Ba2La2Se5 (Cmcm)
functional: r2SCAN+rVV10
energy of formation: -2.3 eV per atom